First-principles data

Within r2SCAN meta-GGA, a Sc-for-Ca substitution in monoclinic monocalcium aluminate (space group P2$_1$/m) (site fraction 1/4) is found to have a total magnetization of the cell of 1 μ_B and a maximum site-projected spin moment of 0.596 μ_B.

Within WC, an In-for-Co substitution in CsCl-type cobalt monosilicide (with 12.5% indium) (remark: doubtful) is found to have a total magnetization of the cell of 0.000 μ_B.

A Sb-for-Se substitution in rhombohedral Pb$_2$SeTe (space group R3m) (site fraction 1/7) was studied in DFT (PBEsol) (remark: doubtful), where its total magnetization of the cell equals 0.238 μ_B and its maximum site-projected spin moment equals 0.028 μ_B.

Within DFT (PBEsol), a vanadium-for-Sn substitution in trigonal HfSnSe$_4$ (space group P$\bar{3}$m1) (site fraction 1/6) (remark: doubtful) is found to have a total magnetization of the cell of 0.131 μ_B and a maximum site-projected spin moment of 0.161 μ_B.

A Fe-for-Cu substitution in delafossite ScCuO$_2$ (space group R$\bar{3}$m) (site fraction 1/7) was studied in r²SCAN+rVV10, where its total magnetization of the cell equals 3 μ_B and its maximum site-projected spin moment equals 2.811 μ_B.

A Sn-for-Ni substitution in cubic nickel germanate (space group Fd$\bar{3}$m) (with 25% tin) was studied in PBEsol+SOC (remark: doubtful: the moment doesn't fit the electron count, so bands are partly filled on this k-mesh), where its total magnetization of the cell equals 4.474 μ_B, its maximum site-projected spin moment equals 1.315 μ_B and its highest atom-resolved orbital moment m$_L$ in absolute value equals 0.124 μ_B.

A neutral Y-site vacancy in trigonal Y$_2$CI$_2$ (space group P$\bar{3}$m1) (periodic cell with 45 atoms) was studied in DFT-LDA (remark: doubtful: the moment doesn't fit the electron count, so bands are partly filled on this k-mesh), where its total magnetization of the cell equals 2.008 μ_B and its maximum site-projected spin moment equals 0.235 μ_B.

A Fe-for-In substitution (next to 2 N and 2 P) in tetragonal In$_3$NP$_2$ (space group I$\bar{4}$m2) (site fraction 1/15) was studied in DFT (PBEsol) (remark: doubtful: the moment doesn't fit the electron count, so bands are partly filled on this k-mesh), where its total magnetization of the cell equals 4.803 μ_B and its maximum site-projected spin moment equals 3.199 μ_B.

A Cr-for-W substitution in trigonal TaWMo$_3$N$_5$ (space group P3m1) (site fraction 1/4) was studied in r2SCAN meta-GGA (remark: doubtful), where its total magnetization of the cell equals 2.179 μ_B.

Within r2SCAN meta-GGA, a Ge-for-In substitution (next to 3 P and 1 Sb) in trigonal In$_4$P$_2$AsSb (space group P3m1) (site fraction 1/16) (remark: doubtful: the moment doesn't fit the electron count, so bands are partly filled on this k-mesh) is found to have a total magnetization of the cell of 0.667 μ_B and a maximum site-projected spin moment of 0.098 μ_B.

P substituting for Se (site 5 of 5) in Ga8Te3Se5 (space group P3m1) (6.67% P) was studied in MS0 (remark: doubtful: the moment doesn't fit the electron count, so bands are partly filled on this k-mesh), where its total magnetization of the cell equals 0.556 μ_B and its maximum site-projected spin moment equals 0.085 μ_B.

Within r2SCAN meta-GGA, a neutral Ga vacancy (site 3 of 3) in Ga3AlN4 (space group R3m) (32-atom cell) is found to have a total magnetization of the cell of 3 μ_B and a maximum site-projected spin moment of 0.645 μ_B.